{"compound": "Ba2CaPd4Bi3 intermetallic", "space_group": "P-4m2", "method": "r2SCAN+rVV10", "nearest neighbours (Pd–Bi) [Å]": 2.73, "nearest neighbours (Ca–Pd) [Å]": 2.86, "nearest neighbours (Ba–Pd) [Å]": 3.55}